Calculated properties

1. Sr2Ba3CdPb2Te8 [C2/m]: r²SCAN+rVV10 (remark: doubtful: it includes the strain energy of another functional's geometry) SrBa2PbTe4–SrCd2PbTe4 mixing energy (P2/m endmembers as reference) 41.06 meV/atom
2. SrBaCdPbTe4 [P-1]: hybrid DFT (HSE06) (remark: doubtful: it includes the strain energy of another functional's geometry) SrBa2PbTe4–SrCd2PbTe4 mixing energy (P2/m endmembers as reference) 50.12 meV/atom